DFT results

CsLiPtBr6 (space group P312)
functional: DFT-r2SCAN
r2SCAN gap without the coupling: 1.99 eV

TiTa3Nb3 (space group P21/m)
functional: DFT-r2SCAN
mean Bader basin volume (Ti): 11.8 Å³
mean Bader basin volume (Ta): 19.2 Å³
mean Bader basin volume (Nb): 18.6 Å³

YIr2PdB (space group P4/mmm)
functional: DFT-r2SCAN
interband ε2 (3 eV): 18
interband ε2 (5 eV): 9.1

Au2SnAs (space group R-3m)
functional: DFT-r2SCAN
bulk modulus: 95 GPa

C6H4CuN5 (space group P-1)
functional: r²SCAN+rVV10
energy above hull: 272 meV/atom
cohesive energy: 5.11 eV/atom
density: 2.19 g/cm³

CoCl3F4 (space group P-1)
functional: DFT-HSE06
calculated least direct gap: 0.59 eV

Tl3PrDy2Te6 (space group C2/m)
functional: r²SCAN+rVV10 shifted to the HSE06 gap
refractive index at 589 nm (along b): 3.54
refractive index at 589 nm (at 4° from a): 3.55
refractive index at 589 nm (nearly perpendicular to the ab plane): 3.58

La6P2Te3Se (space group C2/m)
functional: r²SCAN+rVV10
interband ε2 (3 eV): 4.8
interband ε2 (5 eV): 8.9